Simulation summary

We ran DD-RSH-CAM with spin-orbit coupling on AgAl3As2Se2 (P-4m2) and found that its theoretical minimum direct energy gap less the fundamental gap with the dielectric-dependent range-separated hybrid DD-RSH-CAM is 0.00 eV. We ran DD-RSH-CAM with spin-orbit coupling on Tl2S5 (P212121) and found that its theoretical minimum direct energy gap less the fundamental gap with the dielectric-dependent range-separated hybrid DD-RSH-CAM is 0.11 eV. We ran DD-RSH-CAM on MgAl2O4 spinel and found that its theoretical minimum direct energy gap less the fundamental gap with the dielectric-dependent range-separated hybrid DD-RSH-CAM is 0.00 eV. We ran DD-RSH-CAM with spin-orbit coupling on melilite-type Y2Be2SiO7 and found that its theoretical minimum direct energy gap less the fundamental gap with the dielectric-dependent range-separated hybrid DD-RSH-CAM is 0.00 eV. When AgIn5Se8 (P-42m) is calculated with DD-RSH-CAM with spin-orbit coupling, the theoretical minimum direct energy gap less the fundamental gap with the dielectric-dependent range-separated hybrid DD-RSH-CAM is 0.04 eV. We ran DD-RSH-CAM with spin-orbit coupling on CdAlSbTe (Pmm2) and found that its theoretical minimum direct energy gap less the fundamental gap with the dielectric-dependent range-separated hybrid DD-RSH-CAM is 0.10 eV. We ran DD-RSH-CAM on MgB4 (Pnma) and found that its theoretical minimum direct energy gap less the fundamental gap with the dielectric-dependent range-separated hybrid DD-RSH-CAM is 0.40 eV. When Rb2S5 (P212121) is calculated with DD-RSH-CAM with spin-orbit coupling, the theoretical minimum direct energy gap less the fundamental gap with the dielectric-dependent range-separated hybrid DD-RSH-CAM is 0.07 eV. We ran DD-RSH-CAM with spin-orbit coupling on ordered Mg0.75Cd0.25S (P-43m) and found that its theoretical minimum direct energy gap less the fundamental gap with the dielectric-dependent range-separated hybrid DD-RSH-CAM is 0.00 eV. When wurtzite LiCl is calculated with DD-RSH-CAM, the theoretical minimum direct energy gap less the fundamental gap with the dielectric-dependent range-separated hybrid DD-RSH-CAM is 0.00 eV. We ran DD-RSH-CAM with spin-orbit coupling on CuMg2GaS4 (I-42m) and found that its theoretical minimum direct energy gap less the fundamental gap with the dielectric-dependent range-separated hybrid DD-RSH-CAM is 0.00 eV. When Ca3PbS4 (R-3m) is calculated with DD-RSH-CAM with spin-orbit coupling, the theoretical minimum direct energy gap less the fundamental gap with the dielectric-dependent range-separated hybrid DD-RSH-CAM is 0.00 eV.